Computed values

With mBEEF, we obtain for MnCo2Al [Fm-3m, cubic] a DOS within ~0.4 eV of E_F of 0.686 states/eV per atom, a spin polarization near E_F of 42.38 % and a maximum local spin moment of 2.898 Bohr magnetons.
Calculations on a neutral nickel-on-silicon antisite defect (NiSi) in Hf2NiSi2 [P4/mbm, tetragonal] (30-atom cell) with r2SCAN meta-GGA yield a DOS within ~0.4 eV of E_F of 0.377 states/eV per atom.
With BEEF-vdW, we obtain for tungsten incorporated on the vanadium sublattice (W_V) in sulvanite-type copper vanadium telluride (1 in 4) a net spin magnetisation per cell of 1.001 Bohr magnetons and a maximum local spin moment of 0.410 Bohr magnetons.
Calculations on Rb2KCu3AsP [R3m, rhombohedral] with r2SCAN meta-GGA yield a polycrystalline transverse sound velocity of 1.443 km s⁻¹ and a Debye temperature derived from elastic moduli of 163.2 K.
Calculations on silver incorporated on the iron sublattice (AgFe) in iron monosilicide (FeSi) [Pm-3m, cubic] (6.25% Ag) with HISS (remark: doubtful) yield a DOS within ~0.4 eV of E_F of 0.157 states/eV per atom.
Calculations on MnPdS2(11-20) [R-3m, rhombohedral] (4.7 Å film) with DFT (PBEsol) yield a DOS within ~0.2 eV of E_F of 0.584 states/eV per atom, a spin polarization near E_F of 8.36 % and a maximum local spin moment of 2.209 Bohr magnetons.
Calculations on Pb substituting for In (site 2 of 3) in In3Ga4AlN8 [R3m] (1 in 9) with r2SCAN+rVV10 (remark: doubtful) yield a net spin magnetisation per cell of 0.440 Bohr magnetons and a maximum local spin moment of 0.136 Bohr magnetons.
With HSEsol+SOC, we obtain for oxygen incorporated on the sulfur sublattice (OS) in 1T-tantalum disulphide (12.5% O) a DOS within ~0.4 eV of E_F of 0.356 states/eV per atom.
With PET-OMat-S (machine-learned potential), we obtain for Ga5InSb4As2 [P1] an atomic volume of 28.8 Å³/atom.
With PET-OMat-S (machine-learned potential), we obtain for the (001) surface of Ni3Si4 [C2/m] (13.5 Å film) a specific surface energy of 1.48 J/m².
With PBEsol+DMFT, we obtain for cobalt incorporated on the iron sublattice (CoFe) in CsFeF4 [Pbcm, orthorhombic] (25% Co) (remark: not the ground state) a largest long-lived d-shell local moment in the paramagnetic state of 4.797 Bohr magnetons and a max. d-shell μ_inst of 4.815 Bohr magnetons.
With optB88-vdW, we obtain for gold incorporated on the titanium sublattice (AuTi) (7-fold site) in Ti3B4 [C2/m, monoclinic] (1 in 15) (remark: doubtful: it includes the strain energy of another functional's geometry) a ΔE_sub of 2.66 eV.
With HISS+SOC, we obtain for a (100) slab of barium aluminum sulfide (BaAl2S4) [P4/nbm, tetragonal] (7.7 Å film) an E_vac − E_VBM of 7.43 eV.
Calculations on the (001) surface of CaCoGa4 [Pmma] (13.5 Å film) with SevenNet-l3i5 (machine-learned potential) yield a specific surface energy of 0.49 J/m².
With PET-OMat-S (machine-learned potential), we obtain for VFe2Pt3 [P4/mmm, tetragonal] a bulk modulus of 193 GPa.
Calculations on sulphotsumoite (Bi3Te2S) with rVV10 yield a calculated electronic gap between occupied and empty levels of 0.000 eV.